Simulation summary

| Formula | Symmetry | Method | Remark | Result |
|---|---|---|---|---|
| CsInSeTe | Pmm2 | LAK | doubtful: it includes the strain energy of another functional's geometry | formation enthalpy -0.9 eV/atom |
| K2ClF | P4/mmm | DFT-LDA | - | θ_D from the mean sound velocity 286.7 K |